DFT results

When an O atom (bonded to 2 In and 1 Zn; 3.18 Å from the defect) at an O vacancy (charge 0; the missing O was bonded to 1 In and 2 Zn; nearest metals Zn at 1.4 Å, In at 1.7 Å, Zn at 1.8 Å, In at 3.2 Å and Zn at 3.5 Å) in a-InGaZnO4 cooled at a rate of 270 × 10¹² K/s is calculated with r2SCAN meta-GGA (remark: not checked against measurements; a learned potential made the glass; the structure isn't a minimum in HSE06; with the core hole its sign may differ), the initial-state O 1s core-level shift (CLS) from the mean O binding energy in the defect-free film is -0.07 eV and the ΔEB(O 1s, initial state) with respect to the same site in the defect-free cell is 0.07 eV.